DFT results

chlorine–nitrogen-vacancy complex in the vicinity of the Si(001)–Si3N4 interface, 0.1 Å into the Si from interface 1
functional: HISS
remark: one site in one model; a metastable level in HSE06; the same calculation in HSE06 missed its lab check
(+2/+1) charge transition level above the Si VBM: 0.45 eV

interstitial Si near the interface of SiO2 on Si(001) (model 3), 1.0 Å into the amorphous SiO2 from interface 1, bonded to 3 O at charge +2, bonded to 1 H + 3 Si at charge 0
functional: r2SCAN
remark: one site in one model; one charge is only metastable; the defect moves or rebonds away from this site; the same calculation in HSE06 missed its lab check
(+2/+1) charge transition level above the Si VBM: -0.57 eV

2 added H at a regular Si-Si bond near the Si4O5N2/Si(001) interface, 0.1 Å into the amorphous Si4O5N2 from interface 2
functional: TASK
remark: one site in one model; a metastable level in HSE06; the passivant doesn't stay bonded at the defect; the defect moves or rebonds away from this site; includes a wider rearrangement of the stack; the same calculation in HSE06 missed its lab check
(+2/+1) charge transition level above the Si VBM: 0.21 eV

HfO2/SiO2 stack on Si(110), Si dangling bond (backed by three Si, a centre of the Pb family) near the interface, 0.6 Å into the Si from interface 4, the lower (110) face of Si against SiO2
functional: r2SCAN
remark: one site in one model; the same calculation in HSE06 failed its lab check
(0/-1) charge transition level above the Si VBM: 0.65 eV